Computed values

Task: estimate the RPBE on rescaled r2SCAN geometries result for a suspended (110)-oriented film, 0.43 nm in thickness, of trimolybdenum silicide (Mo3Si) (Pm-3n) (5-layer slab, Si-terminated on both sides).
Answer: density of states at the Fermi level 0.705 states/(eV atom)